DFT results

compound, theory, work of separation per unit area [J/m^2], minimum atom–atom distance between film and substrate [Å], dipole potential step across the interface [eV]
orthorhombic Mg₂SiO₄(100) grown on hexagonal AlN(10-10), r2SCAN+rVV10, 2.43, 1.88, -1.15